Computed values

Th2IrH3O2 (space group Immm) was studied in r2SCAN+rVV10, where its density equals 11.69 g/cm³, its cohesive energy equals 6.04 eV/atom and its states at Fermi level equals 0.167 per eV per atom.
PaSn (space group Fm-3m) (no spin) was studied in r2SCAN+rVV10, where its density equals 9.90 g/cm³, its cohesive energy equals 5.21 eV/atom and its states at Fermi level equals 1.887 per eV per atom.